Computed values

* an O vacancy with added N near the interface of amorphous HfO2 on amorphous In3GaZn2O8, 0.0 Å into the amorphous HfO2 from interface 2: r2SCAN (remark: one site in one model; the glass itself may hold the carrier; includes a wider rearrangement of the stack; the same calculation in HSE06 missed its lab check) thermodynamic transition level ε(+4/+3) relative to the valence band maximum of amorphous In₃GaZn₂O₈ 0.28 eV, thermodynamic transition level ε(+3/+2) relative to the valence band maximum of amorphous In₃GaZn₂O₈ 0.43 eV, thermodynamic transition level ε(+2/-1) relative to the valence band maximum of amorphous In₃GaZn₂O₈ 1.11 eV
* near-interfacial V_O defect containing 2 added H atoms, a-Al₂O₃ on a-In₃GaZn₂O₈, at a depth of 0.4 Å in amorphous Al₂O₃ from interface 1: TASK (remark: one site in one model; one charge is only metastable; the passivant doesn't stay bonded at the defect; the same calculation in HSE06 missed its lab check) thermodynamic transition level ε(+4/+3) relative to the valence band maximum of amorphous In₃GaZn₂O₈ 3.97 eV, thermodynamic transition level ε(+3/+2) relative to the valence band maximum of amorphous In₃GaZn₂O₈ -0.52 eV